{"compound": "H2Cd2O2BrCl", "space_group": "P3m1", "system": "S substituting for Br, 25% S", "method": "DFT (PBEsol)", "theoretical gap between filled and empty levels [eV]": 0.000}
{"compound": "lead(II) chromate (PbCrO4)", "space_group": "#65", "system": "(010) surface, slab thickness = 10.1 Å", "method": "DFT (PBEsol)", "net magnetic moment [μB per atom]": 0.3}
{"compound": "As5SbSe2Te7", "space_group": "#156", "method": "HSEsol", "theoretical widest gap near the Fermi level [eV]": 0.216, "theoretical gap between filled and empty levels [eV]": 0.216}
{"compound": "Ti2NbN3", "space_group": "#71", "system": "(001) surface, slab thickness = 4.5 Å", "method": "DFT (PBEsol)", "work function [eV]": 3.5}
{"compound": "γ''-iron mononitride", "method": "AM05", "density of states within about 0.2 eV of the Fermi level [states/eV per atom]": 0.644, "mean Fermi velocity [10⁵ m/s]": 3.725}
{"compound": "Ta2Co", "space_group": "#140", "system": "(101) surface, slab thickness = 5.7 Å", "method": "MACE-MPA-0 (machine-learned potential)", "surface energy [J/m²]": 2.5}
{"compound": "beta-Sn", "space_group": "I41/amd", "system": "(110) surface, 10.5 Å film", "measured": "Sn (I41/amd): work function = 4.5 eV", "method": "DFT (PBE)", "work function [eV]": 4.2}
{"compound": "AgTe3", "space_group": "#229", "method": "WC", "remark": "doubtful: it includes the strain energy of another functional's geometry", "formation energy [eV per atom]": 0.0}
{"compound": "HoScSb2", "space_group": "#166", "method": "DFT (PBEsol)", "formation energy [eV per atom]": -0.9}
{"compound": "InAlN2", "space_group": "I-42d", "system": "(110) surface, 10.0 Å film", "method": "DFT (PBEsol)", "ionization potential [eV]": 5.4}
{"compound": "Mg5HgSTe5", "space_group": "#8", "method": "DFT (PBE)", "remark": "doubtful: it includes the strain energy of another functional's geometry", "formation energy [eV per atom]": -0.8}
{"compound": "diarsenic triselenide (As2Se3)", "space_group": "#14", "system": "sheet, layer count 2", "measured": "bulk As2Se3 (P21/c): band gap = 2.1 eV (crystalline)", "method": "HSE06 hybrid DFT", "theoretical band gap [eV]": 1.8}
{"compound": "GeIn2Te4", "system": "neutral Te-site vacancy (V_Te) (6-fold site) in a sheet, supercell of 28 atoms", "method": "r2SCAN meta-GGA", "remark": "doubtful", "work function [eV]": 4.9}
{"compound": "Sn3Pb5S2Se2Te4", "space_group": "P1", "method": "MACE-MPA-0 (machine-learned potential)", "bulk modulus [GPa]": 32}
{"compound": "CoBi2Se4", "space_group": "#166", "system": "sheet, layer count 2", "method": "rev-vdW-DF2", "work function [eV]": 4.8}
{"compound": "ZrAlN2", "space_group": "#164", "system": "(10-10) surface, slab thickness = 10.4 Å", "method": "BLYP", "work function [eV]": 3.0}